{"compound": "paramontroseite VO2", "system": "La(V), 1 out of 8", "method": "SOGGA", "remark": "doubtful: it includes the strain energy of another functional's geometry", "substitution energy [eV]": -1.94}
{"compound": "zirconium iridium telluride (Zr6IrTe2)", "space_group": "P31m", "system": "V(Zr) (q = 0) (14-fold site), 27-atom supercell", "method": "HSE", "density of states within about 0.4 eV of the Fermi level [states/eV per atom]": 0.555}
{"compound": "Zr3N2", "space_group": "Immm", "method": "HISS", "calculated band gap [eV]": 0.00}
{"compound": "intermetallic WFe4Al", "space_group": "F-43m", "system": "Al(Fe) (q = 0), 24-atom supercell", "method": "SCAN", "density of states within about 0.4 eV of the Fermi level [states/eV per atom]": 0.616, "spin polarisation near the Fermi level [%]": 6.37, "net spin moment of the cell [μB]": 27.52, "largest spin moment on one atom [μB]": 2.241}
{"compound": "W2Al", "system": "(11-20) film, about 13 Å thick ({110} on the underlying cubic axes), with Pt for the outermost Al", "method": "GGA-PBEsol", "mean distance to the nearest neighbour [Å]": 2.637, "height between the outermost atoms [Å]": 11.00, "distance from a replaced site to the nearest atom of the rest of the film [Å]": 2.739}
{"compound": "cesium rhenium chloride (CsReCl6)", "system": "thin (11-20)-oriented layer, ≈14-Å-thick layer with the outermost Cl substituted by Br, indices in the ordered crystal's lattice basis", "method": "GGA-PBEsol", "net magnetic moment [μB/atom]": 0.25}
{"compound": "ordered Ga0.5Al0.5Sb", "space_group": "I-42d", "method": "PET-OMAD-S+D3(BJ) (machine-learned potential)", "elastic constant C44 [GPa]": 37.47, "Poisson's ratio (Hill average)": 0.281, "Vickers hardness (empirical estimate) [GPa]": 4.257, "longitudinal speed of sound in a polycrystal [km/s]": 4.270, "transverse speed of sound in a polycrystal [km/s]": 2.358, "elastic Debye temperature [K]": 258.1, "observed": "Ga0.5Al0.5Sb (alloy, F-43m): Knoop hardness 335 kgf/mm² (polycrystal)"}
{"compound": "Se2 Te1 Zn3", "space_group": "F222", "method": "r²SCAN", "shear modulus (Hill average) [GPa]": 28.67, "Young's modulus (Hill average) [GPa]": 74.16, "elastic constant C11 [GPa]": 105.9, "elastic constant C12 [GPa]": 26.60, "elastic constant C13 [GPa]": 47.77, "elastic constant C33 [GPa]": 82.84}
{"compound": "Bi3Se3O", "space_group": "P63/m", "system": "Cl substituting for O, 1 in 4", "method": "SCAN+rVV10", "remark": "doubtful: it includes the strain energy of another functional's geometry", "substitution energy [eV]": 1.11}
{"compound": "As1 Ca1 N1 Sr2", "space_group": "Imma", "system": "P(As), 1 out of 8", "method": "SevenNet-l3i5+D3(BJ) (machine-learned potential)", "substitution energy [eV]": 0.30}
{"compound": "lithium beryllium germanide (Li2BeGe)", "space_group": "Imm2", "method": "HSE", "calculated band gap [eV]": 0.61}
{"compound": "intermetallic Mg2ScZn", "space_group": "F-43m", "system": "V(Mg) (q = 0) (next to 4 Mg and 4 Sc), 32-atom supercell", "method": "r²SCAN", "density of states within about 0.4 eV of the Fermi level [states/eV per atom]": 0.442}